Computed values

Q: What does r²SCAN give for Mg_Hf in monoclinic hafnium(IV) oxide (net charge -2 e) (remark: such values missed their lab check)?
A: The O 1s XPS binding energy shift from the pristine host (initial-state approximation, one atom 2.5 Å away from the defect center) is -0.93 eV and the O 1s XPS binding energy shift from the pristine host (initial-state approximation, one atom 3.6 Å away from the defect center) is -0.40 eV.

Q: What does rev-vdW-DF2 give for the band of the Si-H stretch of SiH bonded to three Si (the higher in wavenumber of 2 such; one mode per cell) at the reacting site after the step Si-H* + SiMe3(NMe2) → Si-SiMe3* + HNMe2 on (110) face of silicon with one hydrogen atom chemisorbed on each outermost atom (1.3 nm² surface cell) (remark: the product may have lower forms)?
A: The mean bond distance of the stretching bonds is 1.498 Å.

Q: What does r2SCAN with semicore states give for a Ga atom (bonded to 5 O at 1.85 to 2.05 Å) in low-density a-InGaZnO₄ model with ρ = 5.24 g·cm⁻³ (pristine, quenched model 1) (remark: such values missed their lab check; a learned potential made the glass; the sign means little, as η is near 1)?
A: The ⁷¹Ga quadrupolar coupling constant C_Q is 9.2 MHz.

Q: What does r2SCAN+rVV10//rev-vdW-DF2 give for AlHF_ads on tungsten (110) (remark: the same calculation in rev-vdW-DF2 missed its lab check)?
A: The formation energy with respect to solid Al and gas-phase HF is -3.44 eV.

Q: What does r2SCAN+rVV10//rev-vdW-DF2 give for the reaction OH* → H* + O* on Ru(0001) precovered with 11.8 O per nm² (1.02 nm² cell) (remark: the same calculation in rev-vdW-DF2 missed its lab check on clean surfaces' barriers; the layer rearranges into a higher form than its reference, and a lower one may exist)?
A: The reaction barrier measured from the adsorbed reactant is 1.52 eV, the reverse reaction barrier with respect to separately adsorbed products is 1.18 eV and the TS energy shift, covered minus clean surface, gas-referenced is 1.13 eV.

Q: What does PBE0-D3(BJ)//ωB97X-D3(BJ) give for gaseous RuCpCl (name: chloro(cyclopentadienyl)ruthenium) (remark: not checked against measurements)?
A: The ionization energy without geometry relaxation is 7.78 eV, the adiabatic ionization potential is 7.63 eV and the EA_vert is 0.52 eV.

Q: What does B2GP-PLYP-D3(BJ)//ωB97X-D3(BJ) give for the reaction PN(g) → P(g) + N(g) (parent molecule: phosphorus mononitride) (remark: not checked against measurements)?
A: The D_0 is 6.14 eV.

Q: What does PBEsol give for the tetragonal polymorph of ZrO₂ (P42/nmc) with 6.25% of its cation sites taken by Al and 6.25% by Ta (epitaxially strained to the (001) plane of the polar phase at -2% biaxial strain, in its own lowest-energy orientation, single Zr₂₈Al₂Ta₂O₆₄ SQS) (remark: not checked against measurements; the tetragonal cell is distorted, and is tetragonal only on average)?
A: The shortest pseudocubic lattice parameter is 4.912 Å, the intermediate edge length of the pseudocubic cell is 5.107 Å and the longest pseudocubic lattice parameter is 5.152 Å.

Task: estimate the rev-vdW-DF2 result for the band of the O-H stretch of hydrogen-bonded OH bonded to Si (the lower in wavenumber of 2 such; one mode per cell) at the reacting site after the step O-H* + Mo(NtBu)2(NMe2)2 → O-Mo(NtBu)2(NMe2)* + HNMe2 on SiO₂(101) (α-cristobalite, 4.9 single silanols/nm²) (1.6 nm² surface cell) (remark: such values missed their lab check in r2SCAN+rVV10; the product may have lower forms).
Answer: vibrational frequency in the harmonic approximation 2928 cm-1

Q: What does RPBE on r2SCAN+rVV10 geometries give for Al single atom on pristine 1T-phase ZrS₂ monolayer, free-standing (remark: the same calculation in r2SCAN+rVV10 missed its lab check; may not be converged)?
A: The binding energy at the most stable site, relative to the free atom (positive = bound) is 2.09 eV and the ETS (through-sheet penetration, free atom = 0) is 0.35 eV.

Q: What does HSE06 on r2SCAN geometries give for c-Si (Fd-3m) at a substitutional As doping level of 7.7×10²⁰ cm⁻³ (atomic fraction 1.56%) (non-SOC calculation, ordered array of neutral impurities, host at its undoped r2SCAN lattice constants) (remark: not checked against measurements)?
A: The height of the Fermi level above the conduction band bottom in the undoped crystal with the same free-electron density and a uniform neutralising background is 0.245 eV.

Task: estimate the rev-vdW-DF2 result for the reaction Si(CH3)(OC(CH3)(CHC(CH3)(O)))* → SiOC(CH3)(CHC(CH3)(O))* + CH3* on Ir(111) (remark: not checked against measurements).
Answer: surface reaction energy ΔE, each adsorbate in its own cell 0.69 eV